Q: What does MACE-MPA-0 (machine-learned potential) give for HfW3Mo2N6 (space group P-3m1)?
A: The volume is 10.3 Å³/atom.